Computed values

crystal; system; theory; remark; result
amorphous 2:2:1 indium-gallium-zinc oxide; "O atom (of a hydroxyl; neighbours Zn at 2.02 Å (which has 4 O), Ga at 2.03 Å (5 O), In at 2.30 Å (6 O); H at 0.971 Å; 0.97 Å from the defect) at interstitial H (charge +1; as a hydroxyl; nearest metals Ga at 2.4 Å, In at 2.5 Å, Ga at 2.5 Å, Zn at 2.6 Å and Ga at 2.9 Å)"; HSE06 ΔSCF on r2SCAN geometries; "a learned potential made the glass; without the cell's charged background, about 0.2 eV higher per unit of positive charge"; core-level O 1s binding-energy shift (relative to its element's mean in the defect-free film) 1.84 eV
reduced-density amorphous InGaZnO4 (ρ = 4.75 g cm⁻³); In atom (bonded to 5 O at 2.03 to 2.23 Å), defect-free, quenched sample 2; HSE06 on r2SCAN geometries; "such values missed their lab check, which had only other elements; a learned potential made the glass"; quadrupole coupling C_Q of ¹¹⁵In 433 MHz
vacancy of O at the head-to-tail 90° domain wall on (101) in tetragonal PbTiO3; charge +2, defect at (0.5, 0.5, 0) of the non-polar parent's cell, one defect per 89 Å² of wall; HSE06 on r2SCAN+rVV10 geometries; "not checked against measurements; the periodic cell distorts the wall's potential step; uncorrected for its images' field, which can attract the wall"; "binding energy to the wall (positive if they attract) 0.182 eV; size of its energy difference between the two domains 0.311 eV"
hydroxylated monoclinic HfO2(-111) with terminal and bridging OH densities of 2.3 and 2.3 nm⁻² respectively; "band of the bend of OH bonded to two Hf (the 3rd highest in wavenumber of 4 such; one mode per cell) at the reacting site after the step O-H* + WF6 → O-WF5* + HF, 1.3 nm² cell"; r2SCAN+rVV10; "not checked against measurements; the product may have lower forms; less sure, as it couples to atoms that were held"; infrared intensity (per cell, field normal to the surface) 48 km/mol